Simulation summary

Formula & Space group & Theory & Calculated energy band gap [eV] \\
\hline
cubic Mg₃B₇O₁₃Br & F4̄3c, no. 219 & HSE & 7.91 \\
monoclinic Cs₂GeOSeS & C2/m, no. 12 & HSE & 3.61 \\